According to r2SCAN, Rb4AmF10 [#12] has a hole effective mass m_h* at 2° from the (001) normal of 17 mₑ and a b-axis hole effective mass of 45 mₑ. According to r2SCAN+rVV10 shifted to the HSE06 gap, Na2CeScSe4 [#10] has a refractive index in the long-wavelength limit of 2.24, an ion-clamped dielectric constant of 5.00, a n(589 nm) of 2.34, a Δn(λ → ∞) of 0.143, a refractive-index anisotropy at 589 nm of 0.183 and a direct absorption onset at α = 1 μm⁻¹ of 2.56 eV. At the r2SCAN level, VMoGaC [#164] shows a per-atom electron population of the occupied Ga(4p) states of 2.2, a gallium 4p band centre (filled states only, Fermi level at zero) of -3.67 eV, a per-atom electron population of the occupied C(2p) states of 3.2 and a carbon 2p band centre (filled states only, Fermi level at zero) of -5.15 eV. At the r2SCAN+U level, BiCrUO6 [P-31c] shows an average Bi Bader charge of 2.08 e, an average Cr Bader charge of 1.87 e, an average U Bader charge of 2.98 e and an average O Bader charge of -1.16 e. According to r2SCAN, Mg3PtCu2 [#164] has an unscreened Drude plasma energy of 7.24 eV, a minimum unscreened plasma energy over polarizations of 7.14 eV, a lowest bulk plasmon energy of 14.43 eV, a −ε′/ε″ (633 nm) of 1.3, a percentage of solar radiation absorbed by an opaque slab of 20 % and a visible transmittance T_vis at a film thickness of 10 nm of 30 %. At the r2SCAN+rVV10 level, RbAg2PSe2S2 [#5] shows an average volume of rubidium atoms by Bader partitioning of 25.2 Å³, an average volume of silver atoms by Bader partitioning of 21.9 Å³, an average volume of phosphorus atoms by Bader partitioning of 12.6 Å³, an average volume of selenium atoms by Bader partitioning of 29.9 Å³ and an average volume of sulfur atoms by Bader partitioning of 25.8 Å³. At the r2SCAN+rVV10 level, ordered ReTe1.5Se0.5 [#2] shows a volume per atom of 24.8 Å³/atom. According to r2SCAN, HfTi4N4 [#87] has an elastic constant C11 of 461 GPa, an elastic constant C12 of 121 GPa, an elastic constant C13 of 156 GPa, an elastic constant C33 of 429 GPa, an elastic constant C44 of 125 GPa and an elastic constant C66 of 148 GPa.